Formula, Symmetry, Method, Bulk modulus [GPa]
Bi2SbAs, Fd-3m, r2SCAN+rVV10, 65